Computed values

According to RS-DDH, K2NaNbO4 (I-4) has a calculated minimum direct energy gap of 7.226 eV.

At the DD-r2SCANH level, InGaAl2P4 (Cm) shows a calculated minimum direct energy gap of 2.714 eV.

According to HSE06 hybrid DFT, Ba2CdWO6 (I4/m) has a calculated minimum direct energy gap of 4.740 eV.

According to r2SCAN meta-GGA, Ca2In3GaTe8 (Pm) (+2.4% biaxial strain in the (010) plane) has a calculated minimum direct energy gap of 1.310 eV.

According to DD-r2SCANH, Cs4SeTe (R-3m) has a calculated minimum direct energy gap of 3.693 eV.

At the LAK level, Cd2PAt (I-42d) shows a calculated minimum direct energy gap of 1.224 eV.

According to HSE06 hybrid DFT, GaAlN2 (P3m1) ((10-10) in-plane biaxial strain of -2.4%) has a calculated minimum direct energy gap of 4.412 eV.

According to r2SCAN50, RbAg3Se2 (P-3m1) (in the unit cell of CsAg3Se2) has a calculated minimum direct energy gap of 5.368 eV.